Cs₂Rb₂RhO₄ in No. 8 by vdW-DF-cx → calculated band-gap energy 0.36 eV
LaYRuPd in No. 216, Co_Ru, 1 in 8 by PBEsol → substitution energy E_sub 0.34 eV